Simulation summary

When yttrium silver sulfide (YAgS₂) (P-42₁m) is calculated with GGA-PBEsol, the heat of formation is -1.39 eV atom⁻¹.
We ran PET-MAD-S 1.6+D3(BJ) (machine-learned potential) on Fr4Na3AgS4 (C2/m) and found that its heat of formation is -1.00 eV atom⁻¹.
When CsBrF₂ (P6₃/mmc) is calculated with GGA-PBEsol, the heat of formation is -1.87 eV atom⁻¹.
We ran r2SCAN+SOC on indium aluminum phosphide (In₂AlP₃) (Cmc2₁) (remark: doubtful: it includes the strain energy of another functional's geometry) and found that its heat of formation is -0.48 eV atom⁻¹.